{"formula": "OH on Cp-precovered Ir(211) (1.6 Cp/nm²)", "case": "periodic surface cell of 1.82 square nanometres", "xc": "RPBE//rev-vdW-DF2", "remark": "the same calculation in rev-vdW-DF2 missed its lab check on clean surfaces", "formation energy (reference species: H2O(g), H2(g)) [eV]": -0.18}
{"formula": "interstitial-type O defect near the boundary of non-crystalline Al2O3 on non-crystalline InGa3Zn2O8", "case": "0.8 Å into the amorphous InGa3Zn2O8 from interface 1, bonded to 1 O + 1 Zn at charge +1, bonded to 1 Al + 1 Ga + 1 Zn at charge -2, Fermi level at the VBM of amorphous InGa3Zn2O8, against O2 molecules", "xc": "HSE", "remark": "one site in one model; includes a wider rearrangement of the stack; the defect moves or rebonds away from this site; its depth differs with its charge; not checked against measurements", "E_f (q = -1) [eV]": 3.70}
{"formula": "AlCl4 adsorbed on Al-terminated D023-ZrAl3(110)", "xc": "r²SCAN+rVV10//rev-vdW-DF2", "remark": "the same calculation in rev-vdW-DF2 missed its lab check", "formation energy referenced to solid Al and gas-phase HCl and H2 [eV]": -6.88}
{"formula": "cyclo[CH2CH2CH2CH2CH2CH] adsorbed on Si/Ti-terminated C54-TiSi2(131) (axes a < b < c)", "xc": "RPBE//rev-vdW-DF2", "remark": "the same calculation in rev-vdW-DF2 missed its lab check", "formation energy (reference species: CH4(g), H2(g)) [eV]": 5.33}